GaO5ScZn2 [R3m, no. 160]; a calculation of effective masses (r²SCAN on HSE06's structure, without spin-orbit coupling); minimum eigenvalue of the hole effective-mass tensor: 1.70 m0; hole effective mass in the heaviest direction: 24.43 m0; VB1–VB2 splitting at the VBM: 0.00 eV; minimum energy separation to the next conduction band for states near the CBM: 1.98 eV; minimum splitting between the top two valence bands near the VBM: 0.00 eV
MgGa2GeO6 [R3]; a calculation of effective masses (r²SCAN on HSE06's structure, without spin-orbit coupling); minimum eigenvalue of the hole effective-mass tensor: 2.60 m0; hole effective mass in the heaviest direction: 2.98 m0; VB1–VB2 splitting at the VBM: 0.20 eV; minimum energy separation to the next conduction band for states near the CBM: 3.75 eV; minimum splitting between the top two valence bands near the VBM: 0.06 eV
ordered Ga0.75Al0.25N [Pmm2, no. 25]; a calculation of effective masses (r²SCAN on HSE06's structure, without spin-orbit coupling); minimum eigenvalue of the hole effective-mass tensor: 0.44 m0; hole effective mass in the heaviest direction: 4.43 m0; VB1–VB2 splitting at the VBM: 0.04 eV; minimum energy separation to the next conduction band for states near the CBM: 1.05 eV; minimum splitting between the top two valence bands near the VBM: 0.00 eV
In2O2(CO3) [Cm]; a calculation of effective masses (r²SCAN on HSE06's structure, without spin-orbit coupling); minimum eigenvalue of the hole effective-mass tensor: 1.56 m0; hole effective mass in the heaviest direction: 7.34 m0; VB1–VB2 splitting at the VBM: 0.14 eV; smallest r2SCAN-calculated vertical energy difference between the electron band and the next band near the CB edge: 3.16 eV; minimum splitting between the top two valence bands near the VBM: 0.04 eV; energy separation between the CBM and the opposite-spin conduction band edge: 0.00 eV
AlLi2S4Tl [I-4, no. 82]; a calculation of effective masses (r²SCAN on HSE06's structure, without spin-orbit coupling); minimum eigenvalue of the hole effective-mass tensor: 1.26 m0; hole effective mass in the heaviest direction: 1.64 m0; VB1–VB2 splitting at the VBM: 0.00 eV; smallest r2SCAN-calculated vertical energy difference between the electron band and the next band near the CB edge: 1.77 eV; minimum splitting between the top two valence bands near the VBM: 0.00 eV; energy separation between the CBM and the opposite-spin conduction band edge: 0.00 eV
IInTe [P21/c, no. 14]; a calculation of effective masses (r²SCAN on HSE06+D3's structure, without spin-orbit coupling); minimum eigenvalue of the hole effective-mass tensor: 0.41 m0; hole effective mass in the heaviest direction: 2.65 m0; VB1–VB2 splitting at the VBM: 0.14 eV; minimum energy separation to the next conduction band for states near the CBM: 0.11 eV; minimum splitting between the top two valence bands near the VBM: 0.03 eV
Mo2S2Se4W [P3m1, no. 156]; r²SCAN+D4; minimum eigenvalue of the hole effective-mass tensor: 0.84 m0; VB1–VB2 splitting at the VBM: 0.51 eV; mean valence-band hole mass parallel to the layers: 0.84 m0
BrSY [Pmmn, no. 59]; a calculation of effective masses (r²SCAN on HSE06+D3's structure, without spin-orbit coupling); minimum eigenvalue of the hole effective-mass tensor: 0.25 m0; hole effective mass in the heaviest direction: 17.71 m0; VB1–VB2 splitting at the VBM: 0.10 eV; minimum energy separation to the next conduction band for states near the CBM: 0.17 eV; minimum splitting between the top two valence bands near the VBM: 0.05 eV
KTaTe2 [P-6m2, no. 187]; a calculation of effective masses (r²SCAN on HSE06+D3's structure, without spin-orbit coupling); minimum eigenvalue of the hole effective-mass tensor: 0.33 m0; hole effective mass in the heaviest direction: 8.44 m0; VB1–VB2 splitting at the VBM: 2.85 eV; minimum energy separation to the next conduction band for states near the CBM: 0.93 eV; minimum splitting between the top two valence bands near the VBM: 2.73 eV; mean m* of the heavier charge carrier (r²SCAN): 0.76 m0
Hg4S6Si [Cc, no. 9]; a calculation of effective masses (r²SCAN on HSE06's structure, without spin-orbit coupling); minimum eigenvalue of the hole effective-mass tensor: 1.43 m0; hole effective mass in the heaviest direction: 4.47 m0; VB1–VB2 splitting at the VBM: 0.03 eV; minimum energy separation to the next conduction band for states near the CBM: 1.36 eV; minimum splitting between the top two valence bands near the VBM: 0.00 eV; energy separation between the CBM and the opposite-spin conduction band edge: 0.00 eV
LuTeCl [Pmmn]; a calculation of effective masses (r²SCAN on HSE06+D3's structure, without spin-orbit coupling); minimum eigenvalue of the hole effective-mass tensor: 0.20 m0; hole effective mass in the heaviest direction: 7.33 m0; VB1–VB2 splitting at the VBM: 0.95 eV; minimum energy separation to the next conduction band for states near the CBM: 0.00 eV; minimum splitting between the top two valence bands near the VBM: 0.87 eV
AsMgNa [P4/nmm, no. 129]; a calculation of effective masses (r²SCAN on HSE06's structure, without spin-orbit coupling); minimum eigenvalue of the hole effective-mass tensor: 0.49 m0; hole effective mass in the heaviest direction: 2.68 m0; VB1–VB2 splitting at the VBM: 0.00 eV; minimum energy separation to the next conduction band for states near the CBM: 0.44 eV; minimum splitting between the top two valence bands near the VBM: 0.00 eV; mean m* of the heavier charge carrier (r²SCAN): 0.67 m0